Calculated properties

* SnCl<sub>4</sub>/cubic TaN(100) adsorption system (bare surface, distorted), coverage 0.65 per nm², intact: vdW-DF2 (remark: partly dissociated, with a bond stretched by over 18%; the thin slab distorts; the surface is metastable, as it has a lower form; at best metastable, as a reacted form is lower in r2SCAN+rVV10) shortest Cl_ads–Ta_surf bond distance 2.56 Å
* one additional N atom incorporated in an amorphous W<sub>4</sub>N matrix, mean over cells, no tunneling: RPBE + harmonic transition-state theory on rescaled r2SCAN geometries and vibrations (remark: not checked against measurements; the glass itself settled at a site, which makes this unsure; the glass itself settled at a saddle, which makes this unsure; exchange with the host's own atoms wasn't searched, and may be easier; for H in metallic glasses such barriers are mostly above the measured ones; a learned potential made the glass; may be off by several orders of magnitude) log₁₀[D(25 °C)/(m²/s)] -39.9, log₁₀[D(100 °C)/(m²/s)] -33.2, log₁₀[D(400 °C)/(m²/s)] -21.3
* alpha-SnO, V<sub>O</sub>-K<sub>Sn</sub>, charge +1, atom: K with 3 O at 2.60 to 2.62 Å, part of the defect: PBEsol ΔSCF on r2SCAN geometries (remark: such values missed their lab check, which had only other elements) ΔE<sub>B</sub>(K 2p) relative to K_Sn (q = -1) 0.75 eV
* the reaction Hf(N(CH3)2)(NH2)(Cp)* → Hf(N(CH3)2)Cp(NH)* + H* on Hf/N-terminated HfN(100): harmonic transition-state theory on optB88-vdW//rev-vdW-DF2 (remark: the same calculation in rev-vdW-DF2 missed its lab check on barriers; the barrier may be too low, as DFT didn't follow the whole path) log10 of the forward rate constant in s⁻¹ at 200 °C 5.3, log10 of the forward rate constant in s⁻¹ at 300 °C 6.6, log10 of the forward rate constant in s⁻¹ at 400 °C 7.5, log10 of the reverse reaction rate per site in s⁻¹ at unit coverages and 300 °C -0.7
* clean Si-Co-Si trilayer-terminated CoSi<sub>2</sub>(111), Al atom (bonded to 3 N, and to Co of the surface) of intact adsorbed Al(NMe2)3, coverage 0.91 per nm²: r2SCAN+rVV10 distance from Al to its nearest bonded N neighbour 1.81 Å, maximum bond distance r<sub>max</sub>(Al–N) 2.01 Å, r(Al_ads–Co_surf) 2.42 Å, vertical distance above the highest heavy atom of the adsorbate-free surface 1.8 Å
* gaseous SnF2Br, name: bromodifluorotin: binary-encounter-Bethe (BEB) theory on G0W0 levels//ωB97X-D3(BJ) (remark: this method missed its lab check) σ<sub>max</sub> (total electron-impact ionization) 9.58 Å²
* zincblende BN, point defect Mg<sub>B</sub>, net spin 1 μB at charge 0 and 0 μB at charge -1: r2SCAN + one-dimensional multiphonon theory with HSE06 coupling (remark: depends on the cell's size; from an extrapolated curve; near or past the s-wave limit, so it only shows fast capture; such values missed their lab check badly, and real capture can be far faster) direct nonradiative multiphonon hole capture cross section at T = 300 K, initial charge state -1 2.1e-13 cm²
* pristine W(110), surface W atom (bonded to 10 W, and to 2 C of the adsorbate; 0.1 Å above the adsorbate-free surface's top heavy atom) beside intact adsorbed Mo(C6H6)2, coverage 0.88 per nm²: r2SCAN+rVV10 (remark: partly dissociated, with a bond stretched by over 18%) shortest W–W bond length 2.69 Å, W-W bond length (max) 3.19 Å, smallest r(W–C) to the adsorbed species 2.22 Å, longest W–C bond length to the adsorbate 2.44 Å
* Mo (Im-3m), Ru-S pair (Ru on Mo's site and S on Mo's site), 108-site supercell, 4.65 Å apart, on lattice sites 4.46 Å apart, sharing 1 host neighbour: r2SCAN nearest S–Mo separation 2.53 Å, S off-site displacement 0.20 Å
* amorphous In-Ga-Zn oxide (In:Ga:Zn = 1:3:6), O atom (bonded to 2 Ga and 1 Zn; 3.15 Å from the defect) at an O vacancy holding two H (charge +2; as one H on metal and a hydroxyl; the missing O was bonded to 2 Ga and 1 Zn; nearest metals Ga at 1.8 Å, Ga at 1.9 Å, Zn at 2.6 Å, Zn at 3.2 Å and Ga at 3.4 Å): r2SCAN (remark: such values missed their lab check; a learned potential made the glass) ¹⁷O quadrupolar coupling constant C_Q 4.14 MHz, EFG asymmetry parameter η 0.60
* beta-Ga2O3 (C2/m), C on O's site next to Li on Ga's site, charge +1, spin 1/2, on the Ga site with 6 O at a mean 2.00 Å and the O site with 4 Ga at a mean 2.01 Å, about Cs symmetry, nucleus: Ga with 4 O at 1.82 to 1.90 Å, 2.94 Å from the atom with the most spin, mean of 2 alike: HSE06 (remark: this charge is never the stable one; the isotropic part lacks core polarization) ⁶⁹Ga A-tensor eigenvalue of least magnitude 125 MHz, middle principal value of A(⁶⁹Ga) by magnitude 126 MHz, largest-magnitude principal value of the ⁶⁹Ga hyperfine tensor 145 MHz
* gaseous MoMeF, name: fluoro(methyl)molybdenum: binary-encounter-Bethe (BEB) theory on G0W0 levels//ωB97X-D3(BJ) (remark: not checked against measurements) total electron-impact ionization cross section at 70 eV 10.5 Å², total electron-impact ionization cross section at 100 eV 10.3 Å², total electron-impact ionization cross section at 200 eV 8.41 Å², total electron-impact ionization cross section at 500 eV 5.07 Å², total electron-impact ionization cross section at 1000 eV 3.11 Å²
* adsorbate-free monoclinic HfO<sub>2</sub>(-111), one impact of a neutral 25 eV F atom, incident along the normal, aimed at a point 0.1 Å from the highest Hf atom, on a line that passes 1.69 Å from O at the top and 0.10 Å from Hf 0.9 Å below the top, slab at 0 K, depths below the host's highest atom, negative above it: r2SCAN molecular dynamics (remark: the pseudopotentials make the closest collision's repulsion too high; the total energy wasn't well conserved; one trajectory, not a mean) slab kinetic energy at 0.6 fs 0.00 eV, slab kinetic energy at 4.5 fs 0.00 eV, slab kinetic energy at 8.4 fs 0.01 eV, slab kinetic energy at 12.3 fs 0.04 eV, slab kinetic energy at 16.2 fs 0.23 eV, slab kinetic energy at 19.2 fs 3.02 eV
* one gallium atom replacing a host atom 5.2 Å beneath the (100) face of ferromagnetic nickel: rev-vdW-DF2 signed vertical distance of Ga above the clean slab's top atoms -5.17 Å, off-site displacement of Ga 0.02 Å, nearest-neighbor Ga–Ni distance 2.48 Å, Bader charge of the gallium atom 0.42 e, Δm of the slab -2.2 μ_B, maximum relaxation distance of any host atom 0.05 Å
* amorphous oxide with a metal composition of In:Ga:Zn = 2:3:1, Zn atom (bonded to 4 O; 3.03 Å from the defect) at an O vacancy holding one H (charge +1; as H on metal; the missing O was bonded to 2 In and 1 Ga; nearest metals Ga at 1.9 Å, In at 1.9 Å, In at 2.5 Å, Ga at 2.9 Å and Zn at 3.0 Å): LAK on r2SCAN geometries (remark: such values missed their lab check; a learned potential made the glass; the sign means little, as η is near 1) C_Q(⁶⁷Zn) -22.9 MHz
* Si vacancy near the Al<sub>2</sub>O<sub>3</sub>/4H-SiC(0001) interface, 4.0 Å into the 4H-SiC from interface 2, the C face, (000-1), of 4H-SiC against Al2O3, at a site bonded to 4 C: r2SCAN (remark: one site in one model; a metastable level in HSE06; the defect moves or rebonds away from this site; the same calculation in HSE06 missed its lab check) trap energy E<sub>T</sub> − E<sub>V</sub> for the +2/+1 transition, with E<sub>V</sub> of 4H-SiC 0.75 eV